DFT results

pristine Au(111), ordered monolayer of the alcohol C8H18O (R-OH → RO* + ½ H2, R = octyl); optB88-vdW on rev-vdW-DF2 geometries (remark: this kind of calculation missed its lab check; without the herringbone reconstruction); molecular areal density of lowest energy per molecule (candidates 3.92, 4.58 and 5.49): 4.58 molecules/nm²
Si(111), with one OH on each top Si atom, ordered monolayer of the silanetriol C10H7F17O3Si (O-H* + R-Si(OH)3 → O-Si(OH)2R* + H2O, R = 1H,1H,2H,2H-perfluorodecyl); r2SCAN+rVV10 on rev-vdW-DF2 geometries (remark: this kind of calculation missed its lab check; the silanes aren't cross-linked); molecular areal density of lowest energy per molecule (candidates 2.23, 2.61 and 3.13): 3.13 molecules/nm²
unmodified AlN (101̄0) surface, ordered monolayer of the phosphonic acid C12H11O3P (R-PO(OH)2 → RPO3H* + H*, R = biphenyl-4-yl, H* on a surface anion); optB88-vdW on rev-vdW-DF2 geometries (remark: this kind of calculation missed its lab check; at one density or more, protons moved, so the layer isn't quite the equation's product; at one density or more, the molecules pull a cation off the surface, and may etch it); molecular areal density of lowest energy per molecule (candidates 2.59, 3.24 and 4.32): 3.24 molecules/nm²
unpassivated (110) face of rutile-structured TiO₂, ordered monolayer of the carboxylic acid C13H23F3O2 (R-COOH → RCOO* + H*, R = 12,12,12-trifluorododecyl, H* on a surface anion); BEEF-vdW on rev-vdW-DF2 geometries (remark: this kind of calculation missed its lab check; sensitive to the slab's thickness; at one density or more, not every molecule is bonded to the surface; at one density or more, protons moved, so the layer isn't quite the equation's product); molecular areal density of lowest energy per molecule (candidates 2.61, 3.49 and 3.92): 2.61 molecules/nm²
bare GaN(10-10), ordered monolayer of the phosphonic acid C12H11O3P (R-PO(OH)2 → RPO3H* + H*, R = biphenyl-4-yl, H* on a surface anion); r2SCAN+rVV10 on rev-vdW-DF2 geometries (remark: this kind of calculation missed its lab check; at one density or more, protons moved, so the layer isn't quite the equation's product); molecular areal density of lowest energy per molecule (candidates 2.43, 3.04 and 4.06): 3.04 molecules/nm²
pristine Ag(111), ordered monolayer of the phosphonic acid C2H7O3P (R-PO(OH)2 → RPO3H* + ½ H2, R = ethyl); BEEF-vdW on rev-vdW-DF2 geometries (remark: this kind of calculation missed its lab check); molecular areal density of lowest energy per molecule (candidates 3.47, 3.97 and 4.63): 3.97 molecules/nm²
pristine Rh(111), ordered monolayer of the alcohol C4H10O (R-OH → RO* + ½ H2, R = butyl); r2SCAN+rVV10 on rev-vdW-DF2 geometries (remark: this kind of calculation missed its lab check); molecular areal density of lowest energy per molecule (candidates 4.02, 4.6 and 5.36): 4.02 molecules/nm²
unmodified RuO₂ (110) surface, ordered monolayer of the alcohol C4H10O (R-OH → RO* + H*, R = butyl, H* on a surface anion); optB88-vdW on rev-vdW-DF2 geometries (remark: this kind of calculation missed its lab check; r2SCAN+rVV10's magnetism here may be an artefact; at one density or more, protons moved, so the layer isn't quite the equation's product; at one density or more, without spin, though the layer may be magnetic); molecular areal density of lowest energy per molecule (candidates 2.55, 3.4 and 5.1): 2.55 molecules/nm²
unmodified RuAl (110) surface, ordered monolayer of the thiol C6H6S (R-SH → RS* + ½ H2, R = phenyl); BEEF-vdW on rev-vdW-DF2 geometries (remark: this kind of calculation missed its lab check; r2SCAN+rVV10's magnetism here may be an artefact; at one density or more, a ring has leant over, and binds through its carbons); preferred areal density based on per-molecule energy (3.19 versus 3.99): 3.19 molecules/nm²
pristine Pt(111), ordered monolayer of the carboxylic acid C3H6O2 (R-COOH → RCOO* + ½ H2, R = ethyl); r2SCAN+rVV10 on rev-vdW-DF2 geometries (remark: this kind of calculation missed its lab check); molecular areal density of lowest energy per molecule (candidates 3.75, 4.28 and 5): 5.00 molecules/nm²
bare Ti(0001), ordered monolayer of the thiol C18H38S (R-SH → RS* + ½ H2, R = octadecyl); BEEF-vdW on rev-vdW-DF2 geometries (remark: this kind of calculation missed its lab check; r2SCAN+rVV10's magnetism here may be an artefact; at one density or more, without spin, though the layer may be magnetic); molecular areal density of lowest energy per molecule (candidates 3.85, 4.49 and 5.39): 4.49 molecules/nm²
bare tetragonal SrTiO3(001), SrO-ended, ordered monolayer of the alcohol C4H10O (R-OH → RO* + H*, R = butyl, H* on a surface anion); rev-vdW-DF2 (remark: this kind of calculation missed its lab check); preferred areal density based on per-molecule energy (3.3 versus 4.95): 3.30 molecules/nm²
pristine α-Al₂O₃(0001), ordered monolayer of the thiol C7H8S (R-SH → RS* + H*, R = benzyl, H* on a surface anion); BEEF-vdW on rev-vdW-DF2 geometries (remark: this kind of calculation missed its lab check); molecular areal density of lowest energy per molecule (candidates 2.56, 3.41 and 5.11): 2.56 molecules/nm²
pristine Ta(110), ordered monolayer of the amine C18H39N (R-NH2 → RNH2*, R = octadecyl); r2SCAN+rVV10 on rev-vdW-DF2 geometries (remark: this kind of calculation missed its lab check); molecular areal density of lowest energy per molecule (candidates 3.72, 4.35 and 5.21): 3.72 molecules/nm²
unmodified TiN (100) surface, ordered monolayer of the alcohol C12H26O (R-OH → RO* + ½ H2, R = dodecyl); r2SCAN+rVV10 on rev-vdW-DF2 geometries (remark: this kind of calculation missed its lab check); molecular areal density of lowest energy per molecule (candidates 3.2, 3.74 and 4.48): 3.20 molecules/nm²
clean monoclinic HfO₂(001), ordered monolayer of the phosphonic acid C6H6F9O3P (R-PO(OH)2 → RPO3H* + H*, R = 1H,1H,2H,2H-perfluorohexyl, H* on a surface anion); optB88-vdW on rev-vdW-DF2 geometries (remark: this kind of calculation missed its lab check; at one density or more, protons moved, so the layer isn't quite the equation's product; at one density or more, includes a rearrangement of the surface); molecular areal density of lowest energy per molecule (candidates 1.9, 2.53 and 3.79): 1.90 molecules/nm²